First-principles data

- amorphous In-Ga-Zn-O (In:Ga:Zn = 1:2:1), O atom (bonded to 1 In, 2 Ga and 1 Zn at 1.94 to 2.10 Å) (the higher in coupling of 2 such), defect-free, melt-quenched sample 8: r2SCAN with semicore states (remark: such values missed their lab check; a learned potential made the glass; the sign means little, as η is near 1) quadrupole coupling C_Q of ¹⁷O -2.07 MHz
- reaction of HF with SiF-O in water that breaks its Si-O bond at a corner of the prism Si6O9, on the edge between the two triangles, with H at the other corners (cluster model of SiO2), microsolvated by 3 extra waters, 1 mol/L etchant, associative route: ωB97M-V/SMD//B3LYP-D4 (remark: this method missed its lab check) Gibbs energy barrier at 25 °C (largest rise from the reactants or any minimum reached first) 50.1 kJ/mol, log10 of the Eyring rate per bond in s⁻¹ (25 °C, 1 mol/L of etchant) 4.0, log10 of the second-order Eyring rate constant per bond in L mol⁻¹ s⁻¹ (25 °C, dilute limit) 4.0
- amorphous form of Ga2O3, O atom (bonded to 3 Ga; 2.49 Å from the defect) at interstitial H (charge -1; as a hydroxyl; nearest metals Ga at 2.5 Å, Ga at 2.5 Å, Ga at 2.7 Å, Ga at 2.9 Å and Ga at 3.1 Å): LAK on r2SCAN geometries (remark: such values missed their lab check; a learned potential made the glass; metals trap two of the electrons) quadrupole coupling C_Q of ¹⁷O 5.40 MHz
- amorphous In-Ga-Zn oxide (In:Ga:Zn = 3:1:1), O atom (bonded to 3 In; 3.09 Å from the defect) at an O vacancy (charge +2; the missing O was bonded to 1 In and 2 Ga; nearest metals Ga at 2.1 Å, Ga at 2.2 Å, In at 2.8 Å, In at 3.4 Å and In at 3.5 Å): LAK on r2SCAN geometries (remark: such values missed their lab check; a learned potential made the glass) quadrupole coupling C_Q of ¹⁷O 3.50 MHz
- MgF2(110) slab, reaction Mg(SCH3)* + F* + CH3SH(g) → Mg(SCH3)2* + HF(g) at a top Mg atom (originally bonded to 5 F), in-plane supercell area: 1.58 nm2: rev-vdW-DF2//r2SCAN+rVV10 (remark: not checked against measurements; a state may be metastable) reaction energy of the ligand's uptake 1.53 eV
- α-Ga2O3:Ta (R-3c) with 1.56% of Ga replaced by Ta (6.5 × 10^20 cm^-3), periodic neutral doping, host r2SCAN lattice, site symmetry 1, without spin-orbit coupling: LAK on r2SCAN geometries (remark: not checked against measurements; another form is close in energy, and other methods may prefer it) mean energy of the second-lowest majority-spin Ta d level in the conduction band (above the valence band edge) 5.16 eV, bottom of the second-lowest majority-spin Ta d level in the conduction band (above the valence band edge) 5.09 eV, top of the second-lowest majority-spin Ta d level in the conduction band (above the valence band edge) 5.27 eV, filling of the second-lowest majority-spin Ta d level in the conduction band 0.0 %, share on Ta of the second-lowest majority-spin Ta d level in the conduction band 71 %
- CO adsorbed on Co/Si-terminated CoSi(100) precovered with 3.4 CO per nm², 1.17 nm² cell: rev-vdW-DF2 net Bader charge on the adsorbate -0.21 e, work function change on adsorption 0.11 eV, highest harmonic wavenumber of the adsorbate 1996 cm-1
- InGaZnO4 in P2/m, no. 10, Ga–vacancy defect pair (Ga_Zn–V_In), with an ordered cation distribution, In sublattice site surrounded by 6 O at 2.19 Å on average, net spin moment 2 μB when the charge is 0 and 1 μB when it is -1: HISS (remark: one charge is never the lowest (negative U); the same atoms are lower as another defect) mass-weighted displacement ΔQ between the charge states (0/-1) 3.63 amu^½ Å, largest displacement of an atom between the charge states (0/-1) 0.22 Å
- wurtzite AlN, interstitial Fe atom (Fe_i), q = +3, spin S = 1/2: DFT-PBEsol distance from Fe to N (the 3 nearest N) 2.00 Å, stretching force constant between Fe and N (the 3 nearest N) 6.2 eV/Å², distance from Fe to N (the 4th to 6th nearest N) 2.16 Å, stretching force constant between Fe and N (the 4th to 6th nearest N) 1.1 eV/Å², distance from Fe to Al (the 3 nearest Al) 2.22 Å, stretching force constant between Fe and Al (the 3 nearest Al) 10.9 eV/Å²
- amorphous Ga-Zn-O with Ga:Zn = 1:2, O atom (bonded to 2 Ga and 1 Zn; 2.78 Å from the defect) at an O vacancy holding two H (charge 0; as two H on metals; the missing O was bonded to 2 Ga and 1 Zn; nearest metals Zn at 1.7 Å, Ga at 2.3 Å, Ga at 2.3 Å, Zn at 3.4 Å and Ga at 3.4 Å): DFT-r2SCAN (remark: not checked against measurements; a learned potential made the glass; with the core hole its sign may differ) initial-state O 1s binding-energy shift (relative to its element's mean in the defect-free film) -0.04 eV, initial-state O 1s binding-energy shift (relative to the same atom without the defect) 0.02 eV
- originally adsorbate-free Si(111) in the (2×2) adatom/rest-atom reconstruction, with 15.6 F nm⁻² added by adsorption, removal of one surface atom as SiF4(g), in-plane supercell area: 1.53 nm2: rev-vdW-DF2//r2SCAN+rVV10 (remark: not checked against measurements; a rebuilt layer, which a real surface needn't reach; an upper bound) removal energy (at the easiest site found, with any ligands taken from the surface) 2.08 eV
- polar o-Hf0.5Zr0.5O2 with 6.25% of the cations replaced by Mg and 3.12% of the O sites left vacant as compensation, 0% biaxially strained (001) film, disorder represented by a single Hf15Zr15Mg2O62 SQS, concerted polarization flip, polar and spacer layers exchanging roles: DFT-r2SCAN (remark: the same calculation in r2SCAN+rVV10 missed its lab check; real films switch at far lower fields) intrinsic coercive field from the path's steepest slope (forward) 9.1 MV/cm, intrinsic coercive field from the path's steepest slope (backward) 3.9 MV/cm
- amorphous In-Ga-Zn-O (In:Ga:Zn = 10:1:1), O atom (neighbours In at 2.11 Å (which has 5 O), In at 2.18 Å (5 O), In at 2.19 Å (5 O), In at 2.25 Å (6 O)), defect-free, melt-quenched sample 7: LAK ΔSCF on r2SCAN geometries (remark: not checked against measurements; a learned potential made the glass) core-level O 1s binding-energy shift (relative to its element's mean in the defect-free film) -0.12 eV
- B diffusion along the Σ9 (221)[1-10] STGB in fcc Rh: DFT-r2SCAN (remark: this method missed its lab check) activation energy including any defect formation (along [1-10]) 0.37 eV, activation energy including any defect formation (along [11-4]) 2.43 eV, activation energy in the easiest direction minus the bulk's -1.79 eV, activation energy in the easiest direction minus the bulk's, plus the segregation energy -2.87 eV
- reaction SiH3N(CH3)2* → N(CH3)2* + SiH3* on Ni-terminated δ-Ni2Si(100) (axes b < a < c) precovered with 2.9 CH2CHCH2 per nm², periodic surface cell of 1.05 square nanometres: rev-vdW-DF2 (remark: this method missed its lab check on clean surfaces' barriers; the layer rearranges into a higher form than its reference, and a lower one may exist; it may split as it lands; the barrier may be too high, as the path starts above the reactants' lowest state) activation barrier from the adsorbed reactant 0.94 eV
- OH on S's site in free-standing monolayer PdS2 (pentagonal): DFT-HSE06 (remark: such sites, shapes and spins missed their lab check) net spin moment (charge +1) 0.0 μB, net spin moment (charge 0) 1 μB, net spin moment (charge -1) 0.0 μB